Calculated properties

compound  space group  system  functional  calculated energy band gap [eV]  observed
Cu₇Nb₆  R-3m  (10-11) slab, thickness t = 8.4 Å  HSE06  0.00  -
Se₂SnTa  P-6m2  (11-20) slab, thickness t = 5.1 Å  PBEsol  0.00  -
Al₅Ni₂  C2/c  (001) slab, thickness t = 16.5 Å  TASK  0.00  -
AgSe₅Sn₄  I4/m  -  BEEF-vdW  0.00  -
Br₆Rb₂Zr  -  (111) film, about 12 Å thick, orientation given in the ordered crystal's axes, with thallium in place of the outermost rubidium  HISS  4.37  -
Ga5P2AsSb2  Imm2  (010) surface, 8.1 Å film  HSE06  1.18  -
Ag₅Ba₃  -  (110) film, around 9 angstroms thick, outermost barium swapped out for lanthanum  mTASK  0.00  -
LiAgCuTaTe4  P222  -  M06-2X  3.75  -
V5Ir  Cmmm  (100) surface, 8.5 Å film  HSE06  0.00  -
GdO₄V  I4₁/a  (001) slab, thickness t = 5.6 Å  r2SCAN  3.51  -
N₄Sc₄Ti  I4/m  (100) slab, thickness t = 7.0 Å  HISS  0.00  -
IrSn₄  -  (100) film, around 13 angstroms thick, outermost tin swapped out for lead  MVS  0.00  -
O₃TiZn  Cmc2₁  -  PBEsol  2.49  O3TiZn (R-3): band gap = 3.1 eV
BaMgSr₂  P4mm  -  HISS+SOC  0.00  -
Br₃CsZn  C2/m  (001) slab, thickness t = 11.6 Å  HSE12s  5.39  -
ZrHgS2  R-3m  -  HSE06  0.54  -